scission of surface-bound HCOOH into surface-bound HCO and OH on Mo(110) predosed with O to 10.7 atoms/nm², 1.12 nm² cell | RPBE//rev-vdW-DF2 (remark: the layer has a lower arrangement that the search missed; the barrier may be far too high, as the path may not begin at the reactant's lowest pose; counts from the reactant's rearranged layer; the top may be too high, as its layer is in a higher form than the reactant's) | Ea,rev (from separately adsorbed products) 2.34 eV | change in transition-state energy from the clean surface, with both energies relative to the gas 1.47 eV